An oxygen–indium divacancy in InGaZnO4 (P2/m) (ordered cation sublattice, most stable configuration taken separately for each charge state) was studied in HSE06 hybrid DFT (remark: the supercell may bias an open shell's anisotropy; not checked against measurements), where its formation energy sensitivity to equibiaxial tensile strain in the (001) plane for the defect with charge 0, ∂E_form/∂ε equals 59 meV/% and its formation energy change per unit tensile strain under [100] uniaxial stress, defect charge 0 equals 58 meV/%.
N replacing O paired with Mg replacing Hf in ferroelectric orthorhombic HfO2 (most stable geometry for each charge state) was studied in r2SCAN meta-GGA (remark: the supercell may bias an open shell's anisotropy; not checked against measurements), where its slope of defect formation energy vs. (001) biaxial tensile strain, charge state +2, Fermi level at VBM equals -46 meV/% and its dE^f/dε under [100] uniaxial tension, charge state +2, EF = EV equals -9 meV/%.
Pd replacing Al in corundum (Al2O3) (most stable geometry for each charge state) was studied in DD-r²SCAN (remark: the supercell may bias an open shell's anisotropy; not checked against measurements), where its slope of defect formation energy vs. (001) biaxial tensile strain, charge state -1, Fermi level at VBM equals -389 meV/% and its dE^f/dε under [100] uniaxial tension, charge state -1, EF = EV equals -137 meV/%.
An O vacancy defect paired with P replacing Si in alpha-quartz SiO2 (most stable geometry for each charge state) was studied in HSE06 hybrid DFT (remark: the supercell may bias an open shell's anisotropy; not checked against measurements), where its formation energy sensitivity to equibiaxial tensile strain in the (001) plane for the defect with charge 0, ∂E_form/∂ε equals 56 meV/%, its strain derivative of the defect formation energy for uniaxial stress along [100] (tensile strain positive), charge state 0, minimum over defect orientations equals 14 meV/% and its highest slope of formation energy vs. tensile strain among defect orientations, uniaxial stress along [100], charge 0 equals 40 meV/%.